Calculated properties

Pt2SnSb in Pmma; DFT (r2SCAN); energy of formation -0.52 eV per atom
orthorhombic Tb5Ni2Te2 in Cmcm, No. 63, NM calculation; DFT (r2SCAN); energy of formation -0.91 eV per atom